Task: estimate the HSE06-D3(BJ)//r2SCAN+rVV10 result for dicarbonyl(cyclopentadienyl)cobalt adsorbed on amorphous SiO2 surface with an OH density of 4.1 nm⁻² (cell footprint 1.45 nm²) (remark: not checked against measurements; one patch of a glass that a learned potential made; the slab has a lower form).
Answer: molecular adsorption energy (negative if bound) -0.95 eV

Task: estimate the r2SCAN+rVV10 result for (2,4-dimethylpentadienyl)(ethylcyclopentadienyl)ruthenium adsorbed on amorphous TiO2 with 4.1 OH per nm² (1.46 nm² cell) (remark: not checked against measurements; one patch of a glass that a learned potential made).
Answer: molecular adsorption energy (negative if bound) -1.42 eV

Q: What does rev-vdW-DF2//r2SCAN+rVV10 give for tetrakis(dimethylamido)zirconium adsorbed on a full inhibitor layer of aniline (bound by aniline → C6H6N* + ½ H2; 2.0 per nm²) on bare W(110) (1.48 nm² cell) (remark: not checked against measurements; its electronic state is in doubt)?
A: The molecular adsorption energy (negative if bound) is -0.86 eV.

Task: estimate the optB88-vdW//r2SCAN+rVV10 result for trimethylamine adsorbed on bare Cu(111) (0.88 nm² cell) (remark: not checked against measurements).
Answer: molecular adsorption energy (negative if bound) -0.89 eV

Q: What does optB88-vdW//r2SCAN+rVV10 give for HfCl4 adsorbed on a full inhibitor layer of ethanol (bound by EtOH → C2H5O* + ½ H2; 5.9 per nm²) on bare molybdenum(110) (cell footprint 1.54 nm²) (remark: not checked against measurements)?
A: The molecular adsorption energy (negative if bound) is -0.59 eV.

Task: estimate the optB88-vdW//r2SCAN+rVV10 result for tetrakis(dimethylamido)molybdenum adsorbed on amorphous HfO2 surface with an OH density of 6.7 nm⁻² (cell footprint 1.19 nm²) (remark: not checked against measurements; a structure isn't fully relaxed; one patch of a glass that a learned potential made).
Answer: molecular adsorption energy (negative if bound) -1.37 eV

Task: estimate the rev-vdW-DF2//r2SCAN+rVV10 result for tetrakis(tert-butoxo)hafnium adsorbed on a full inhibitor layer of acetic acid (bound by AcOH + NH2* → C2H3O2* + NH3; 4.3 per nm²) on amorphous Si3N4 surface with 4.3 NH2 nm⁻² and 4.3 NH nm⁻² (cell footprint 1.16 nm²) (remark: not checked against measurements; crowded by its periodic images; one patch of a glass that a learned potential made; the slab has a lower form).
Answer: molecular adsorption energy (negative if bound) -0.76 eV

Task: estimate the r2SCAN+rVV10 result for tricarbonyl(trimethylenemethane)ruthenium adsorbed on a full inhibitor layer of acetylacetone (enol) (bound by Hacac → C5H7O2* + H*; 2.6 per nm²) on bare C54 TiSi2(001) surface (cell footprint 1.57 nm²) (remark: not checked against measurements; the slab has a lower form).
Answer: molecular adsorption energy (negative if bound) -0.49 eV

Task: estimate the HSE06-D3(BJ)//r2SCAN+rVV10 result for butanal adsorbed on OH-covered Cu2O(100) (5.6 bridging OH per nm²), a model for native Cu oxide (cell footprint 1.43 nm²) (remark: not checked against measurements).
Answer: molecular adsorption energy (negative if bound) -0.75 eV

Task: estimate the HSE06-D3(BJ)//r2SCAN+rVV10 result for H2 adsorbed on a full inhibitor layer of acetylacetone (enol) (bound by Hacac + OH* → C5H7O2* + H2O; 3.6 per nm²) on amorphous Al2O3 surface with an OH density of 7.2 nm⁻² (cell footprint 1.11 nm²) (remark: r2SCAN+rVV10 missed its lab check on layers' densities and losses; one patch of a glass that a learned potential made; the slab has a lower form).
Answer: molecular adsorption energy (negative if bound) -0.15 eV

Q: What does RPBE//r2SCAN+rVV10 give for (tert-butylimido)tris(dimethylamido)tantalum adsorbed on bare ruthenium(0001) (cell footprint 1.01 nm²) (remark: not checked against measurements; crowded by its periodic images)?
A: The molecular adsorption energy (negative if bound) is 0.76 eV.

Q: What does optB88-vdW//r2SCAN+rVV10 give for H2 adsorbed on amorphous MoO3 with 4.1 OH per nm² (a model of molybdenum's native oxide), carrying the product of Mo(CO)6 → Mo(CO)5* + CO (cell footprint 1.46 nm²) (remark: not checked against measurements; one patch of a glass that a learned potential made; the precursor's own reaction is doubtful)?
A: The molecular adsorption energy (negative if bound) is -0.15 eV.

Q: What does r2SCAN+rVV10 give for SiH4 adsorbed on 2×1-reconstructed Ge(100) with both atoms of each dimer terminated by one H apiece (cell footprint 1.28 nm²) (remark: not checked against measurements)?
A: The molecular adsorption energy (negative if bound) is -0.21 eV.

Q: What does rev-vdW-DF2//r2SCAN+rVV10 give for HfCl4 adsorbed on a full inhibitor layer of butanethiol (bound by BuSH → C4H9S* + ½ H2; 5.6 per nm²), less one molecule per cell, on clean (100) surface of TiN (cell footprint 1.78 nm²) (remark: not checked against measurements; the reference layer relaxed to a lower form)?
A: The molecular adsorption energy (negative if bound) is -0.28 eV.

Task: estimate the optB88-vdW//r2SCAN+rVV10 result for SiH3Cl adsorbed on pristine Si(100) with tilted dimers in a p(2×2) arrangement (cell footprint 1.18 nm²) (remark: not checked against measurements).
Answer: molecular adsorption energy (negative if bound) -0.54 eV

Task: estimate the HSE06-D3(BJ)//r2SCAN+rVV10 result for bis(acetylacetonato)dioxomolybdenum adsorbed on amorphous Ta2O5 with 4.7 OH per nm² (1.27 nm² cell) (remark: not checked against measurements; one patch of a glass that a learned potential made; the slab has a lower form).
Answer: molecular adsorption energy (negative if bound) -2.10 eV

Q: What does r2SCAN+rVV10 give for HfCl4 adsorbed on a full inhibitor layer of acetic acid (bound by AcOH + OH* → C2H3O2* + H2O; 5.7 per nm²), less one molecule per cell, on wz-CoO(0001) with 5.7 bridging OH nm⁻², as a model of the native oxide on cobalt (cell footprint 1.40 nm²) (remark: not checked against measurements; includes a rearrangement of the surface)?
A: The molecular adsorption energy (negative if bound) is -2.15 eV.